Calculations on YBi2Cu2O4S2 (No. 139) with r2SCAN+rVV10 yield a density of states at the Fermi energy including spin-orbit interaction of 0.26 per eV per atom. With r2SCAN+U+rVV10, we obtain for TlMnICl2 (No. 11) a DOS-weighted average of E − E_VBM over occupied I 5p states of -1.20 eV, an occupation n_3p per Cl atom of 5.6 and a DOS-weighted average of E − E_VBM over occupied Cl 3p states of -2.60 eV. Calculations on Ca3Pt2Zn9 (Immm) with r2SCAN meta-GGA yield an E_f of -0.46 eV atom⁻¹. Calculations on Y2UO6 (Immm) with r2SCAN meta-GGA yield a non-SOC r2SCAN band gap of 1.89 eV. With r2SCAN meta-GGA, we obtain for K5Cd3F12 (P-62m) a NN Cd–F separation of 2.14 Å and a NN K–F separation of 2.60 Å. Calculations on ZnGeN2 (P21/c) with r2SCAN meta-GGA yield a m*_DOS (electrons) of 0.20 m0, a CB effective density of states at 300 K of 2.3e+18 cm⁻³, an energy difference between the first and second conduction bands of 2.64 eV, an effective hole mass of 1.7 m0, a hole density-of-states effective mass of 3.6 m0 and an effective density of states in the valence band at 300 K of 1.7e+20 cm⁻³. Calculations on RbAg2As3Se6 (No. 14) with r2SCAN+rVV10 yield an occupation n_4p per As atom of 2.9, an occupation n_4p per Se atom of 4.5 and a DOS-weighted average of E − E_VBM over occupied Se 4p states of -2.77 eV. With r2SCAN meta-GGA, we obtain for Sc3AgN (No. 74) a ρλ figure of merit along the worst transport axis of 25.3 ×10⁻¹⁶ Ω m².